First-principles data

At the optB88-vdW level, an atomically thin sheet of CdH2O2 in #164 (4 layers thick) shows an electron band mass of 0.28 m0. At the r2SCAN+D3(BJ) level, an atomically thin sheet of SnGeBi4Te8 in #8 (layer count 1) shows a cleavage energy E_cl of 0.33 J/m^2. At the GGA-PBE level, an atomically thin sheet of BiSbTe3 shows an ionisation energy of 5.21 eV. According to r²SCAN, MgTe in #225 has an E_f of -0.98 eV/atom. In the lab, MgTe (phase not stated) shows a formation enthalpy of -1.085 eV/atom (298.15 K). According to r²SCAN, the V_Ga^× defect (site 5 of 5) in ordered Ga0.625Al0.375N in #156 (48-atom supercell) has a total magnetization of the cell of 3 μ_B and a maximum local spin moment of 0.581 μ_B. At the GGA-PBEsol level, B12AsP in #160 shows a mass per unit volume of 3.129 g/cm^3, a ⟨d_NN⟩ of 1.772 Å, an a of 6.051 Å, a c-axis lattice parameter of 11.83 Å, a mean P–neighbor distance (3 nearest neighbors) of 1.927 Å and a mean As–neighbor distance (3 nearest neighbors) of 1.979 Å. According to GGA-PBEsol, the (010) surface plane of ordered Mg0.25Zn0.75O in #38 (film thickness 7.8 Å) has an ionisation energy of 5.94 eV. According to DFT-LDA, the N_S defect in ordered InSe0.5S0.5 in #186 (substitution level 1/8) has a total magnetization of the cell of 0.969 μ_B and a maximum local spin moment of 0.430 μ_B. At the DFT-LDA level, the (100) surface of MoGeSi in I4mm (11.4 Å film) shows a WF of 5.00 eV. According to GGA-PBE, the Ni_Ir^× defect in IrNi3Ge2Si2 in #107 (32-atom supercell) has a N(E) within ~0.4 eV of E_F of 0.234 states/eV per atom. According to GGA-PBE, the N_O defect in HfLi8O6 in #148 (8.33% N doping) has a calculated widest band gap in the vicinity of the Fermi level of 3.751 eV and a calculated HOMO-LUMO gap of 0.539 eV. At the GGA-PBE level, PbSi5Ge6 in #156 shows a N(E) within ~0.4 eV of E_F of 0.103 states/eV per atom.